Computed values

| Formula | Space group | System | Functional | Remark | Substitution energy E_sub [eV] |
|---|---|---|---|---|---|
| MgCdSSe | Cm | beryllium-on-magnesium substitution (next to 1 S and 3 Se), 1 in 8 | r2SCAN+D3(BJ)-ATM | doubtful: it includes the strain energy of another functional's geometry | 1.32 |
| MgScGa6 | P4/mmm | lead-on-gallium substitution (site 1 of 2), 1 in 24 | PET-MAD-S 1.6 (machine-learned potential) | - | 0.63 |
| Sb2AsS2 | C2/m | Ir substituting for Sb (5-fold site), 1 in 12 | r2SCAN+rVV10+SOC | - | 0.67 |
| Ti3Nb3Al10 | Cmmm | Zr substituting for Nb (next to 12 Al), 1 in 6 | DFT (PBEsol) | - | -0.61 |
| HgZnS2 | Pna21 | phosphorus-on-sulfur substitution (site 1 of 2), 1 in 16 | r2SCAN+rVV10 | - | 2.20 |
| TiHf4NbC6 | P3m1 | V substituting for Hf (site 1 of 4), 1 in 16 | DFT (r2SCAN) | - | 1.78 |
| La2Ir2Pt2P3 | I-4m2 | selenium-on-phosphorus substitution (5-fold site), 1 in 12 | r2SCAN+SOC | doubtful: it includes the strain energy of another functional's geometry | 1.37 |
| SrRu2BGe2 | P4/mmm | potassium-on-strontium substitution, 1 in 4 | r2SCAN+SOC | doubtful: it includes the strain energy of another functional's geometry | 1.52 |
| pyrite-type GeN2 | - | bromine-on-germanium substitution, 1 in 8 | DFT (PBEsol) | - | 7.40 |
| Cd2Zn3O5 | Imm2 | silver-on-cadmium substitution, 1 in 6 | DFT (LDA) | doubtful: it includes the strain energy of another functional's geometry | 2.75 |
| lanthanum disilicate (La2Si2O7) | P1 | phosphorus-on-oxygen substitution (site 1 of 14), 1 in 28 | DFT (r2SCAN) | - | 6.70 |
| Ge4SeTe3 | Cm | Sb substituting for Te (site 2 of 2), 1 in 9 | DFT (PBEsol) | - | 0.56 |
| V-phase Sc2AlSi2 | - | thallium-on-aluminum substitution, 1 in 6 | PET-MAD-S 1.6 (machine-learned potential) | - | 1.34 |
| Ba2LaNbO6 | C2/m | scandium-on-barium substitution, 1 in 6 | DFT (PBEsol) | doubtful | 1.24 |
| YbHg | Pm-3m | scandium-on-ytterbium substitution, 1 in 16 | BEEF-vdW | doubtful: it includes the strain energy of another functional's geometry | 0.64 |
| YRe4Si2 | P42/mnm | lead-on-silicon substitution, 1 in 8 | BEEF-vdW | doubtful: it includes the strain energy of another functional's geometry | 4.23 |